First-principles data

PBE run on Zn2SeS (space group P3m1), (11-20) surface, 9.7 Å film finished: E_vac − E_CBM = 3.21 eV
PBE run on trigonal GeSi₂ (space group P3m1, no. 156) finished: calculated widest gap in the density of states around E_F = 0.311 eV, calculated energy separation between the highest filled and lowest empty states = 0.311 eV
PBEsol run on (0 0 1) tetragonal GeO₂ surface, thickness t = 8.7 Å finished: ionization energy = 7.04 eV
SevenNet-0+D3(BJ) (machine-learned potential) run on YNaOS (space group P3m1) finished: average volume per atom = 24.9 Å³ per atom
PBE run on (0 0 1) cubic EuS surface (space group Fm3̄m, no. 225), thickness t = 8.6 Å (remark: doubtful: it includes the strain energy of another functional's geometry) finished: surface formation energy = 0.45 J/m²
PBEsol run on chalcopyrite CdSiAs₂ finished: average volume per atom = 23.7 Å³ per atom
LDA run on trigonal WSiC₂ (space group P3m1, no. 156), Sb(W) defect (site 1 of 2), 1 out of 8 (remark: doubtful: it includes the strain energy of another functional's geometry) finished: substitution energy = 2.56 eV
LDA run on InGaTe2 (space group R-3m), (11-20) surface, 8.3 Å film finished: average nearest-neighbor distance ⟨d_NN⟩ = 2.775 Å, distance between the top and bottom atomic planes of the slab = 6.829 Å, minimum nearest-neighbour distance = 2.660 Å
r2SCAN run on trigonal Sn₂HfS₅Se (space group P3m1, no. 156), Te(Se) defect, 1 out of 4 (remark: doubtful: it includes the strain energy of another functional's geometry) finished: substitution energy = 0.81 eV
PBEsol run on (0 1 0) orthorhombic ordered Sc₀.₅Ga₀.₅N surface (space group Pmc2₁, no. 26), thickness t = 17.8 Å finished: calculated smallest valence-to-conduction band gap at the same k-point = 1.909 eV
HSE06@PBE run on orthorhombic ordered GaSe₀.₂₅S₀.₇₅ (space group Imm2, no. 44) finished: calculated widest gap in the density of states around E_F = 2.100 eV, calculated energy separation between the highest filled and lowest empty states = 2.100 eV
PBEsol run on tetragonal Sc₃Y₂N₅ (space group I4/mmm, no. 139) (remark: without LO-TO splitting) finished: ω_max(Γ) = 628 1/cm